Calculated properties

1. Ti3Mn (space group Fm-3m): r2SCAN max. atomic moment 3.39 μB, Js 0.22 T, abs((N_↑ − N_↓)/(N_↑ + N_↓)) at EF 74 %
2. Ti5Al2 (space group C2/m): r2SCAN max. atomic moment 0.64 μB, Js 0.00 T, abs((N_↑ − N_↓)/(N_↑ + N_↓)) at EF 0.00 %
3. MgCdZn2Te4 (space group I-42m): HSE06+D3 magnetic moment 0.00 μB/atom
4. MnCo7 (space group Im-3m): r2SCAN mass per unit volume 8.60 g/cc, formation energy ΔEcp relative to the most competing phases -8 meV atom⁻¹, E_coh 4.61 eV atom⁻¹, Fermi-level density of states 0.72 per eV per atom
5. ZrPd2Cu (space group Pmmn): r2SCAN K0 169 GPa
6. HfZr3N2 (space group P-3m1), dilute Ca impurity: PBEsol ΔH_sol(Ca on Hf site) 1.53 eV, heat of solution of calcium on the hafnium sublattice at the solubility limit 1.53 eV, Ca_Hf defect relaxation volume ΔV_rel 5.3 Å³
7. Ti3ON(131) slab (space group C2/m): r2SCAN vacuum work function 3.01 eV
8. KCuTiTe3 (space group Cmcm): r²SCAN+rVV10 max. atomic moment 0.22 μB, Js 0.00 T, abs((N_↑ − N_↓)/(N_↑ + N_↓)) at EF 0.00 %, magnetic energy difference ΔE = E_other − EFM (lowest-energy other order) -4 meV per magnetic atom
9. La2Ni15In11 (space group Cm): r2SCAN (remark: the magnetic order is undecided) magnetic moment 0.04 μB/atom
10. Ba2RuO3 (space group Immm): r²SCAN+rVV10 max. atomic moment 0.96 μB, Js 0.00 T, magnetic energy difference ΔE = E_other − EFM (lowest-energy other order) -30 meV per magnetic atom
11. InAl3N4 (space group Cm), carbon-for-nitrogen substitution: the study of a defect (r²SCAN, against HSE06's band edges) defect formation enthalpy at mid-gap EF under the growth conditions most favourable to the defect 4.03 eV
12. CaTmIn6 (space group P4/mmm), (001) surface: RPBE hydrogen adsorption energy calculated with the RPBE functional 0.12 eV
13. Ir3Si2 (space group P-3m1): PBEsol magnetic moment 0.00 μB/atom
14. Ca2Pt2Sn (space group C2/c), neutral Sn vacancy, Sn-rich: r²SCAN+rVV10 ΔEf 2.63 eV
15. RuRh4 (space group I4/m): r2SCAN cell volume per atom 13.7 A^3/atom
16. AgIn2SbTe2 (space group Cm): HSE06 calculated direct gap Eg^dir 0.61 eV, mass per unit volume 5.71 g/cc, formation energy ΔEcp relative to the most competing phases 22 meV atom⁻¹
17. YSc2N3 (space group P-3m1): HSE06 calculated direct gap Eg^dir 1.76 eV
18. Zn8Se7S (space group F-43m): an optimally tuned hybrid with spin-orbit coupling calculated E_gap 2.88 eV
19. AgPS (space group Pnma), hydrogen in an interstitial position: r²SCAN, against HSE06's band edges donor transition level below the conduction band minimum 0.32 eV, depth of the defect's deepest level from the nearer band edge 0.32 eV, acceptor transition level relative to the valence band maximum 0.57 eV, formation energy of H_i⁺ at the VBM 1.09 eV
20. BaSn(PO4)2 (space group C2/m): r2SCAN energy to create one oxygen vacancy on a crystal facet 3.88 eV
21. A15 Mo3Si (space group Pm-3n): r2SCAN (remark: −3.44 eV on another face) meta-GGA (r2SCAN) adsorption energy for *S -2.70 eV
22. KNaBi2Ti4O12 (space group Amm2): r2SCAN calculated E_gap 2.91 eV
23. Sc4BiS2 (space group Pnma): r2SCAN mean specific surface energy of the Wulff polyhedron 0.859 J/m^2, surface area fraction of the dominant form on the equilibrium crystal shape 37 %, Wulff shape flatness 1.16, elongation of the Wulff shape 1.05, sphericity of the equilibrium crystal shape 0.92, energy of formation of a 5 nm nanocrystal -1.303 eV atom⁻¹
24. SeF4 (space group P212121): r²SCAN+rVV10 ΔHf -1.83 eV atom⁻¹